Simulation summary

crystal; symmetry; system; functional; remark; result
gas-phase dissociative ionization e⁻ + SnCl3(OPh) → SnCl3⁺ + OPh + 2 e⁻; -; -; B2GP-PLYP-D3(BJ)//ωB97X-D3(BJ); "not checked against measurements; spin-contaminated"; thermochemical threshold energy at 0 K 11.24 eV
interstitially incorporated Al in amorphous ZrSiO4; -; charge state +3, EF at midgap, averaged over the lowest-energy site of each cell; r2SCAN; "not checked against measurements; a learned potential made the glass"; "solution energy (against bulk Al) -4.16 eV; solution energy (against a free Al atom) -7.75 eV"
a-In-Zn-O (cation ratio In:Zn = 1:3); -; "Zn atom (bonded to 4 O; 3.02 Å from the defect) at interstitial H (charge +1; as a hydroxyl; nearest metals Zn at 2.4 Å, Zn at 2.4 Å, Zn at 2.5 Å, Zn at 2.9 Å and Zn at 2.9 Å)"; LAK on r2SCAN geometries; "such values missed their lab check; a learned potential made the glass"; quadrupole coupling C_Q of ⁶⁷Zn 20.6 MHz
Ru(dmpd)2 adsorbed on Ru(10-15); -; dmpd: 2,4-dimethylpentadienyl; optB88-vdW//rev-vdW-DF2; "the same calculation in rev-vdW-DF2 missed its lab check on binding energies; some starts fell apart, so it may be short-lived"; "harmonic free energy of adsorption at 10 Pa (200 °C) -3.23 eV; harmonic free energy of adsorption at 10 Pa (300 °C) -2.94 eV; harmonic free energy of adsorption at 10 Pa (400 °C) -2.65 eV"
gas-phase abstraction Ru(cymene)(chd) + OH → Ru(cyclo[C(C(CH3)2)CHCHC(CH3)CHCH])(chd) + H2O; -; chd: 1,3-cyclohexadiene, cymene: p-cymene; transition-state theory with Eckart tunneling on ωB97M-V//ωB97X-D3(BJ); "not checked against measurements; overstated, as the saddle lies below the reactants"; "log10 of the rate constant in cm³ molecule⁻¹ s⁻¹ (100 °C, high-pressure limit) -9.3; log10 of the rate constant in cm³ molecule⁻¹ s⁻¹ (200 °C, high-pressure limit) -9.4; log10 of the rate constant in cm³ molecule⁻¹ s⁻¹ (300 °C, high-pressure limit) -9.8; log10 of the rate constant in cm³ molecule⁻¹ s⁻¹ (400 °C, high-pressure limit) -10.1"
magnesium impurity at the asymmetric Σ9 CSL boundary on (111)/(-1-15), tilted about [1-10], in fcc Cu; -; 1 solute atom per 1.00 nm²; PBEsol; the same calculation in r2SCAN missed its lab check; segregation energy from a substitutional site in bulk Cu (negative if bound) (most stable site) -0.49 eV
underdense amorphous InGaZnO4 of density 5.53 g/cm³; -; "Ga atom (with a share of the trapped electrons; neighbours O at 1.81, 1.91 and 1.96 Å; nearest metal In at 2.60 Å; 1.54 Å from the defect) at an O vacancy (charge 0; the missing O was bonded to 1 In and 2 Ga; nearest metals Ga at 1.5 Å, In at 1.7 Å, Ga at 2.5 Å, Zn at 3.3 Å and In at 3.4 Å)"; r2SCAN; "such values missed their lab check; a learned potential made the glass"; "quadrupole coupling C_Q of ⁷¹Ga -25.2 MHz; field-gradient asymmetry η 0.46"
corundum (aluminium oxide); -; Si_i; DD-RSH-CAM; "a lower state may be missing; a charge may not be stable; the host's gap may be too wide; this method missed its lab check"; "transition level above valence band (+4/+3) 5.54 eV; transition level below conduction band (+4/+3) 4.44 eV; transition level above valence band (+3/+2) 5.69 eV; transition level below conduction band (+3/+2) 4.29 eV"
an isolated pair of neutral Hg and Tl atoms; -; lowest electronic state found, spin-unrestricted; scalar-relativistic r2SCAN; -; "net number of unpaired spins (0.45 Å apart) 1; net number of unpaired spins (0.5 Å apart) 1; net number of unpaired spins (0.6 Å apart) 3; net number of unpaired spins (0.7 Å apart) 1; net number of unpaired spins (0.8 Å apart) 1; net number of unpaired spins (0.9 Å apart) 1"
LuSi; Cmcm; -; LAK; not checked against measurements; "ballistic conductance per area (across the (001) plane) 0.765 ×10¹⁵ S/m²; ballistic conductance per area (across the (100) plane) 0.231 ×10¹⁵ S/m²; ballistic conductance per area (across the (010) plane) 0.304 ×10¹⁵ S/m²; ballistic conductance per area (across the (110) plane) 0.247 ×10¹⁵ S/m²; ballistic conductance per area (across the (101) plane) 0.590 ×10¹⁵ S/m²; ballistic conductance per area (across the (011) plane) 0.723 ×10¹⁵ S/m²"
Cu substituting for Al at the Σ9 (221)[1-10] symmetric tilt grain boundary in CsCl-type RuAl; -; substituting on the most compressed Al site, one solute atom per 0.80 nm²; r2SCAN; not checked against measurements; segregation energy from a substitutional site in bulk RuAl (negative if bound) -0.12 eV
Ba-Ga-Sn compound Ba5Ga5Sn; P-6m2; after r2SCAN structural relaxation; HSE06 + Boltzmann transport with a constant relaxation time; "the same calculation in r2SCAN missed its lab check on Hall coefficients for a constant mean free path; may not be converged"; "ordinary weak-field Hall coefficient at 295 K (negative if electron-like) (field along a) 9.18 ×10⁻¹⁰ m³/C; ordinary weak-field Hall coefficient at 295 K (negative if electron-like) (field along c) -9.50 ×10⁻¹⁰ m³/C; ordinary weak-field Hall coefficient at 295 K (negative if electron-like) (averaged over directions) 2.95 ×10⁻¹⁰ m³/C"